FeTa<sub>6</sub>Sb<sub>2</sub> (space group P-62m, hexagonal)
functional: HISS
remark: without LO-TO splitting
highest-frequency Γ mode without LO–TO splitting: 268 cm⁻¹

Mo<sub>5</sub>Ge<sub>3</sub> (space group I4/mcm, tetragonal)
functional: r²SCAN
atomic volume: 15.0 Å3/atom